Computed values

CuTiGe (space group Cmcm, #63), (100) slab, t_film = 7.5 Å by PBE → computed bandgap energy 0.00 eV